According to GGA-PBEsol, Br2I2In2Pb [C2/m, no. 12] has a density of 5.495 g/cm^3, an average nearest-neighbor distance ⟨d_NN⟩ of 3.137 angstrom, a length of lattice vector a of 15.51 angstrom, a cell parameter along the b axis of 4.377 angstrom, a unit-cell edge length c of 8.198 angstrom and a conventional unit-cell parameter β of 112.5 °. At the r²SCAN level, BaLa2Fe [R3m] shows a density of 5.402 g/cm^3, an average nearest-neighbor distance ⟨d_NN⟩ of 3.100 angstrom, a length of lattice vector a of 4.160 angstrom, a unit-cell edge length c of 28.98 angstrom and a ⟨d⟩ from the Fe site to its 6 NNs of 2.767 angstrom. At the r²SCAN level, B2NiPd [Pmn2_1, no. 31] shows a density of 8.430 g/cm^3, an average nearest-neighbor distance ⟨d_NN⟩ of 1.971 angstrom, a length of lattice vector a of 3.023 angstrom, a cell parameter along the b axis of 5.948 angstrom, a unit-cell edge length c of 4.092 angstrom and a ⟨d⟩ from the Pd site to its 7 NNs of 2.377 angstrom. At the rVV10 level, BrCl4I3 [Pm, no. 6] shows a density of 3.523 g/cm^3, an average nearest-neighbor distance ⟨d_NN⟩ of 2.467 angstrom, a length of lattice vector a of 6.303 angstrom, a cell parameter along the b axis of 7.047 angstrom, a unit-cell edge length c of 6.407 angstrom and a conventional unit-cell parameter β of 93.85 °. According to GGA-PBEsol, AsGe4Sb3Sr2 [Cm, no. 8] has a density of 5.694 g/cm^3, an average nearest-neighbor distance ⟨d_NN⟩ of 2.791 angstrom, a length of lattice vector a of 17.55 angstrom, a cell parameter along the b axis of 4.190 angstrom, a unit-cell edge length c of 7.255 angstrom and a conventional unit-cell parameter β of 97.94 °. At the r²SCAN level, Ba3Ca2S6Sr [Cm, no. 8] shows a density of 3.722 g/cm^3, an average nearest-neighbor distance ⟨d_NN⟩ of 3.002 angstrom, a length of lattice vector a of 22.57 angstrom, a cell parameter along the b axis of 4.319 angstrom, a unit-cell edge length c of 7.493 angstrom and a conventional unit-cell parameter β of 109.4 °. As measured, CuAlSe2 (I-42d) has a density of 4.7 g/cm³ (chalcopyrite) and a = 5.617, c = 10.92 Å (chalcopyrite, 298 K). According to r²SCAN, chalcopyrite CuAlSe2 [I-42d] has a density of 4.776 g/cm^3, an average nearest-neighbor distance ⟨d_NN⟩ of 2.407 angstrom, a length of lattice vector a of 5.595 angstrom, a unit-cell edge length c of 11.04 angstrom and a mean nearest-neighbour (NN) distance of copper for a coordination number of 4 of 2.422 angstrom. According to r²SCAN, BaBi [P-6m2, no. 187] has a density of 6.258 g/cm^3, an average nearest-neighbor distance ⟨d_NN⟩ of 3.399 angstrom, a length of lattice vector a of 5.526 angstrom, a unit-cell edge length c of 6.950 angstrom and a mean radius of the first coordination shell around the bismuth site of 3.163 angstrom. At the HSE level, CaCd3O4 [Cmmm, no. 65] shows a density of 6.952 g/cm^3, an average nearest-neighbor distance ⟨d_NN⟩ of 2.355 angstrom, a length of lattice vector a of 6.657 angstrom, a cell parameter along the b axis of 9.433 angstrom, a unit-cell edge length c of 3.357 angstrom and a mean nearest-neighbour (NN) distance of cadmium for a coordination number of 6 of 2.362 angstrom. At the r²SCAN level, GaIn5Sb6 [P31m, no. 157] shows a density of 5.582 g/cm^3, an average nearest-neighbor distance ⟨d_NN⟩ of 2.762 angstrom, a length of lattice vector a of 7.918 angstrom, a unit-cell edge length c of 7.530 angstrom and a ⟨d⟩ from the Sb site to its 4 NNs of 2.809 angstrom. At the r²SCAN level, LaPtAl3 [I4mm] shows a density of 6.750 g/cm^3, an average nearest-neighbor distance ⟨d_NN⟩ of 2.630 angstrom, a length of lattice vector a of 4.362 angstrom, a unit-cell edge length c of 10.73 angstrom and a ⟨d⟩ from the La site to its 16 NNs of 3.395 angstrom. At the r²SCAN level, CuGeLa2 [Fm-3m, no. 225] shows a density of 6.745 g/cm^3, an average nearest-neighbor distance ⟨d_NN⟩ of 3.211 angstrom, a length of lattice vector a of 7.415 angstrom and a ⟨d⟩ from the Cu site to its 8 NNs of 3.211 angstrom. At the r²SCAN level, AlCaRhSi2 [I-4m2, no. 119] shows a density of 4.433 g/cm^3, an average nearest-neighbor distance ⟨d_NN⟩ of 2.560 angstrom, a length of lattice vector a of 3.992 angstrom, a unit-cell edge length c of 10.63 angstrom and a ⟨d⟩ from the Rh site to its 4 NNs of 2.473 angstrom. At the r²SCAN level, Al2CaPt3 [P6/mmm, no. 191] shows a density of 10.66 g/cm^3, an average nearest-neighbor distance ⟨d_NN⟩ of 2.647 angstrom, a length of lattice vector a of 5.603 angstrom, a unit-cell edge length c of 3.891 angstrom and a mean nearest-neighbour (NN) distance of platinum for a coordination number of 8 of 2.666 angstrom. At the r²SCAN level, CGa3N3Sn [Pm, no. 6] shows a density of 6.299 g/cm^3, an average nearest-neighbor distance ⟨d_NN⟩ of 1.987 angstrom, a length of lattice vector a of 5.350 angstrom, a cell parameter along the b axis of 3.307 angstrom, a unit-cell edge length c of 5.690 angstrom and a conventional unit-cell parameter β of 90.28 °. At the r2SCAN+D3(BJ) level, ZrPtSSe3 [P3m1] shows a density of 6.715 g/cm^3, an average nearest-neighbor distance ⟨d_NN⟩ of 2.556 angstrom, a length of lattice vector a of 3.712 angstrom, a unit-cell edge length c of 11.51 angstrom and a ⟨d⟩ from the Zr site to its 6 NNs of 2.624 angstrom.